With r2SCAN, we obtain for BaFe2As2 [I4/mmm] a density ρ of 6.15 g/cc, a ΔE vs. competing phases of -90 meV atom⁻¹, a cohesive energy of 4.11 eV atom⁻¹ and a density of states at the Fermi level of 0.09 per eV per atom.

With r2SCAN, we obtain for BaAg2Bi2 [#139] a density ρ of 8.62 g/cc, a ΔE vs. competing phases of 20 meV atom⁻¹, a cohesive energy of 2.93 eV atom⁻¹ and a density of states at the Fermi level of 0.26 per eV per atom.

Calculations on BaCdS2 [#62] with r2SCAN yield a density ρ of 4.77 g/cc, a ΔE vs. competing phases of 17 meV atom⁻¹ and a cohesive energy of 3.87 eV atom⁻¹.

With r2SCAN+rVV10, we obtain for NbReO6 [#79] a density ρ of 5.74 g/cc and a cohesive energy of 6.17 eV atom⁻¹.

With r2SCAN, we obtain for PaAu2Tl [#225] a density ρ of 15.71 g/cc, a ΔE vs. competing phases of 138 meV atom⁻¹, a cohesive energy of 4.13 eV atom⁻¹ and a density of states at the Fermi level of 0.59 per eV per atom.

With r2SCAN+D4, we obtain for MoP2Se2 [#156] a density ρ of 4.97 g/cc and a ΔE vs. competing phases of 35 meV atom⁻¹.

With r2SCAN, we obtain for Ca2TiSnO6 [P21/c] a density ρ of 4.84 g/cc, a ΔE vs. competing phases of 9 meV atom⁻¹ and a cohesive energy of 5.88 eV atom⁻¹.

With r2SCAN, we obtain for LiPt2Ga [Fm-3m] a density ρ of 14.35 g/cc, a cohesive energy of 4.70 eV atom⁻¹ and a density of states at the Fermi level of 0.51 per eV per atom.